Computed values

## melilite-type Ba2FeGe2O7, neutral V_O (next to 1 Ge), 48-atom simulation cell
r2SCAN+rVV10 results
net spin moment of the cell: 16 μB
largest spin moment on one atom: 3.440 μB

## Sc1 Zn2 Zr1, slab cut parallel to the (010) plane, ~14 Å slab cut parallel to {110} of the cubic parent structure, with Lu occupying the outermost Sc sites
optB88-vdW results
work function: 3.37 eV

## Ga8 Ru3 Sc3 Zn1 (Pm-3m, no. 221), well-separated dopants
PET-MAD-S 1.6 (machine-learned potential) results
remark: doubtful: the cell, or its vacuum, may be too small for this result
interaction energy of the pair (negative for attraction): 0.271 eV

## Hg3 Mg1 S6 Zn2 (Cm, no. 8), neutral Hg_Zn (site 2 of 2), 36-atom cell, chemical potentials of the pure elements
N12 results
remark: doubtful: it includes the strain energy of another functional's geometry
defect formation energy: 1.20 eV

## Ruddlesden-Popper barium orthostannate, Pd_Sn, sublattice concentration 1/5
DFT-LDA results
remark: doubtful: it includes the strain energy of another functional's geometry
substitution energy: 4.03 eV

## Al3 Mg1 Ru2 (P4/mmm, no. 123)
r2SCAN meta-GGA results
lattice constant a: 3.074 Å
lattice constant c: 9.343 Å
density: 5.780 g/cm³
mean distance to the nearest neighbour: 2.594 Å
shortest distance between two atoms: 2.504 Å

## Hf2Al2Si2C5 (R3m), Cd substituting for Al (3-fold site), 1 in 8
r2SCAN meta-GGA results
remark: doubtful
substitution energy: 4.15 eV

## F3 In1 Mn1 (C2/m, no. 12)
r2SCAN meta-GGA results
remark: not the ground state; doubtful
hole mass (harmonic mean over directions): 2.160 m_e

## A15 Mo3Al, Co_Mo, 16.7% Co-doped
DFT-LDA results
density of states within about 0.4 eV of the Fermi level: 0.775 states/eV per atom
spin polarisation near the Fermi level: 0.16 %
net spin moment of the cell: 0.270 μB
largest spin moment on one atom: 0.228 μB

## Co2AgSn4 (R-3m), (10-11) surface, 3.6 Å film
HISS results
remark: doubtful
density of states within about 0.2 eV of the Fermi level: 0.413 states/eV per atom

## Bi2 Ir1 Mg6 (P31m, no. 157), neutral Bi_Mg (9-fold site), 27-atom simulation cell
HSE06 hybrid DFT results
density of states within about 0.4 eV of the Fermi level: 0.218 states/eV per atom

## Ge2 K2 O7 Pb2 (P-3, no. 147)
r2SCAN meta-GGA results
energy of formation: -1.79 eV/atom

## Mn2Fe2PdPt5Ni6 (Fmm2)
GGA-PBEsol results
mean distance from Pd to its 12 nearest neighbours: 2.615 Å

## KBPO4F (Cc), neutral F vacancy, 48-atom cell
HSE06 hybrid DFT results
mean outward shift of the defect site's first shell of neighbours: -0.016 Å
largest shift of a host atom: 0.090 Å

## As1 Hg1 S3 Tl1 (Cmce, no. 64), Au_Hg, sublattice concentration 1/4
TM results
remark: doubtful
net spin moment of the cell: 0.110 μB
largest spin moment on one atom: 0.031 μB

## Al2 Cu4 Ni1 (R3m, no. 160), (11-20) surface, 6.6 Å thick film
DFT-LDA results
work function: 4.39 eV

## Ta6Nb, (100) film, about 10 Å thick ({210} on the underlying cubic axes), with Hf for the outermost Ta
GGA-PBEsol results
mean distance to the nearest neighbour: 2.783 Å
height between the outermost atoms: 9.293 Å
distance from a replaced site to the nearest atom of the rest of the film: 2.766 Å

## P1 S3 Tl1 (Immm, no. 71), (110) surface, 20.5 Å thick film
HISS results
electron affinity: 3.31 eV

## Ge1 N2 Ti4 (Cmcm, no. 63), In_Ge, sublattice concentration 1/6
PET-MAD-S 1.6 (machine-learned potential) results
substitution energy: 1.77 eV

## As1 Ba4 (Pm-3m, no. 221), Ge_As, 25% Ge-doped
HISS results
remark: doubtful
density of states within about 0.4 eV of the Fermi level: 0.855 states/eV per atom

## CaPtAs (P-6m2), (11-20) surface, 4.2 Å film
SG4 results
remark: doubtful: it includes the strain energy of another functional's geometry
surface energy: 0.94 J/m2

## Cd1 Mg1 O4 Zn2 (R3m, no. 160), Bi_Cd, sublattice concentration 1/4
r2SCAN meta-GGA results
net spin moment of the cell: 0.904 μB
largest spin moment on one atom: 0.064 μB

## Ag3 Ti2 (P4/nmm, no. 129), (100) surface, 5.0 Å thick film
r2SCAN meta-GGA results
remark: doubtful
density of states within about 0.2 eV of the Fermi level: 0.639 states/eV per atom
spin polarisation near the Fermi level: 9.49 %
largest spin moment on one atom: 1.460 μB

## Pd16Al15Ga (Fm-3m)
HSE06 hybrid DFT results
density of states within about 0.4 eV of the Fermi level: 0.283 states/eV per atom